{"compound": "F adatom overlayer on Ni(111)", "system": "slab cell with a surface area of 0.85 nm²", "method": "optB88-vdW//rev-vdW-DF2", "remark": "not checked against measurements", "adsorbate formation energy averaged over the layer, 1.2 nm⁻², with the chemical potential set by F2(g) [eV]": -2.99, "adsorbate formation energy averaged over the layer, 4.7 nm⁻², with the chemical potential set by F2(g) [eV]": -2.98, "adsorbate formation energy averaged over the layer, 7.1 nm⁻², with the chemical potential set by F2(g) [eV]": -2.91, "adsorbate formation energy averaged over the layer, 9.4 nm⁻², with the chemical potential set by F2(g) [eV]": -2.83, "adsorbate formation energy averaged over the layer, 11.8 nm⁻², with the chemical potential set by F2(g) [eV]": -2.72, "adsorbate formation energy averaged over the layer, 14.2 nm⁻², with the chemical potential set by F2(g) [eV]": -2.60}
{"compound": "B adatom overlayer on Co(0001)", "system": "slab cell with a surface area of 0.85 nm²", "method": "RPBE//rev-vdW-DF2", "remark": "not checked against measurements; the surface itself rearranges", "average formation energy per adsorbed species at 23.5 per square nanometre, relative to BH3 and H2 in the gas phase [eV]": -0.87}
{"compound": "N adatom overlayer on Ru(10-11)", "system": "slab cell with a surface area of 0.93 nm²", "method": "rev-vdW-DF2", "adsorbate formation energy averaged over the layer, 1.1 nm⁻², with the chemical potential set by N2(g) [eV]": -1.18, "adsorbate formation energy averaged over the layer, 4.3 nm⁻², with the chemical potential set by N2(g) [eV]": -1.04, "adsorbate formation energy averaged over the layer, 7.6 nm⁻², with the chemical potential set by N2(g) [eV]": -0.82, "adsorbate formation energy averaged over the layer, 8.6 nm⁻², with the chemical potential set by N2(g) [eV]": -0.76, "adsorbate formation energy averaged over the layer, 9.7 nm⁻², with the chemical potential set by N2(g) [eV]": -0.61, "adsorbate formation energy averaged over the layer, 11.9 nm⁻², with the chemical potential set by N2(g) [eV]": -0.30}
{"compound": "CHC* on Al/Rh-terminated RhAl(110)", "system": "slab cell with a surface area of 1.01 nm²", "method": "RPBE//rev-vdW-DF2", "remark": "not checked against measurements", "average formation energy per adsorbed species at 8.9 per square nanometre, relative to CH4 and H2 in the gas phase [eV]": 4.66, "average formation energy per adsorbed species at 11.9 per square nanometre, relative to CH4 and H2 in the gas phase [eV]": 5.15}
{"compound": "Ni adlayer on the mixed Al/Ni-terminated NiAl(110) surface", "system": "slab cell with a surface area of 0.94 nm²", "method": "rev-vdW-DF2", "remark": "not checked against measurements; lies above a mixture of thinner and denser layers in rev-vdW-DF2", "adlayer formation energy per adsorbate at 4.3/nm², with bulk Ni as the reference state [eV]": 0.66, "adlayer formation energy per adsorbate at 8.5/nm², with bulk Ni as the reference state [eV]": 0.44, "adlayer formation energy per adsorbate at 12.8/nm², with bulk Ni as the reference state [eV]": 0.32}
{"compound": "adlayer of EtCp on Ni/Si-terminated NiSi(010) (axes b < a < c)", "system": "slab cell with a surface area of 1.73 nm²", "method": "optB88-vdW//rev-vdW-DF2", "remark": "not checked against measurements", "average formation energy per adsorbed species at 0.6 per square nanometre, relative to CH4 and H2 in the gas phase [eV]": 5.21, "average formation energy per adsorbed species at 1.2 per square nanometre, relative to CH4 and H2 in the gas phase [eV]": 5.33, "average formation energy per adsorbed species at 1.7 per square nanometre, relative to CH4 and H2 in the gas phase [eV]": 5.40, "average formation energy per adsorbed species at 2.3 per square nanometre, relative to CH4 and H2 in the gas phase [eV]": 5.55, "average formation energy per adsorbed species at 2.9 per square nanometre, relative to CH4 and H2 in the gas phase [eV]": 5.76, "average formation energy per adsorbed species at 3.5 per square nanometre, relative to CH4 and H2 in the gas phase [eV]": 5.91}
{"compound": "CN adlayer on the Si-terminated Mo5Si3(110) surface", "system": "slab cell with a surface area of 1.01 nm²", "method": "rev-vdW-DF2", "remark": "not checked against measurements; the surface itself rearranges; at best metastable in rev-vdW-DF2; lies above a mixture of thinner and denser layers in rev-vdW-DF2", "mean formation energy per adsorbate at 11.9 per nm², referenced to CH4(g), NH3(g) and H2(g) [eV]": 2.98}
{"compound": "CN(ads) on Mo(321)", "system": "slab cell with a surface area of 1.11 nm²", "method": "RPBE//rev-vdW-DF2", "remark": "the surface itself rearranges; a forced packing, past saturation", "mean formation energy per adsorbate at 11.7 per nm², referenced to CH4(g), NH3(g) and H2(g) [eV]": 2.14, "mean formation energy per adsorbate at 12.6 per nm², referenced to CH4(g), NH3(g) and H2(g) [eV]": 2.32}
{"compound": "an adlayer of SiF on Co/Si-terminated CoSi(100)", "system": "1.17 nm² cell", "method": "r2SCAN+rVV10//rev-vdW-DF2", "remark": "not checked against measurements; the slab's lower magnetic state isn't used", "mean formation energy per adsorbate at 0.9 per nm², referenced to HF(g), SiH4(g) and H2(g) [eV]": -1.57, "mean formation energy per adsorbate at 3.4 per nm², referenced to HF(g), SiH4(g) and H2(g) [eV]": -1.92, "mean formation energy per adsorbate at 5.1 per nm², referenced to HF(g), SiH4(g) and H2(g) [eV]": -1.92, "mean formation energy per adsorbate at 6.8 per nm², referenced to HF(g), SiH4(g) and H2(g) [eV]": -1.94, "mean formation energy per adsorbate at 8.5 per nm², referenced to HF(g), SiH4(g) and H2(g) [eV]": -1.88, "mean formation energy per adsorbate at 10.2 per nm², referenced to HF(g), SiH4(g) and H2(g) [eV]": -1.87}
{"compound": "N(CH3)2 adlayer on the Si-terminated Mo3Si(110) surface", "system": "slab cell with a surface area of 1.35 nm²", "method": "optB88-vdW//rev-vdW-DF2", "remark": "not checked against measurements", "mean formation energy per adsorbate at 0.7 per nm², referenced to CH4(g), NH3(g) and H2(g) [eV]": 0.92, "mean formation energy per adsorbate at 1.5 per nm², referenced to CH4(g), NH3(g) and H2(g) [eV]": 0.91, "mean formation energy per adsorbate at 2.2 per nm², referenced to CH4(g), NH3(g) and H2(g) [eV]": 0.91, "mean formation energy per adsorbate at 3.0 per nm², referenced to CH4(g), NH3(g) and H2(g) [eV]": 0.91, "mean formation energy per adsorbate at 3.7 per nm², referenced to CH4(g), NH3(g) and H2(g) [eV]": 1.02, "mean formation energy per adsorbate at 4.4 per nm², referenced to CH4(g), NH3(g) and H2(g) [eV]": 1.11}
{"compound": "NH2* on Co/Si-terminated CoSi2(110)", "system": "slab cell with a surface area of 1.21 nm²", "method": "rev-vdW-DF2", "remark": "not checked against measurements; the surface itself rearranges; at best metastable in rev-vdW-DF2", "average formation energy per adsorbed species at 14.0 per square nanometre, relative to NH3 and H2 in the gas phase [eV]": -0.19}
{"compound": "an adlayer of CN on Si-terminated TiSi(210) (axes b < c < a)", "system": "0.97 nm² cell", "method": "optB88-vdW//rev-vdW-DF2", "remark": "not checked against measurements", "mean formation energy per adsorbate at 1.0 per nm², referenced to CH4(g), NH3(g) and H2(g) [eV]": 1.88, "mean formation energy per adsorbate at 2.1 per nm², referenced to CH4(g), NH3(g) and H2(g) [eV]": 1.95, "mean formation energy per adsorbate at 3.1 per nm², referenced to CH4(g), NH3(g) and H2(g) [eV]": 2.08, "mean formation energy per adsorbate at 4.1 per nm², referenced to CH4(g), NH3(g) and H2(g) [eV]": 2.13, "mean formation energy per adsorbate at 6.2 per nm², referenced to CH4(g), NH3(g) and H2(g) [eV]": 2.31, "mean formation energy per adsorbate at 8.2 per nm², referenced to CH4(g), NH3(g) and H2(g) [eV]": 2.46}